DFT results

| Compound | Symmetry | Functional | Formation energy [eV/atom] |
|---|---|---|---|
| CuAu3In5Sn3 | Cm | PBEsol | -0.18 |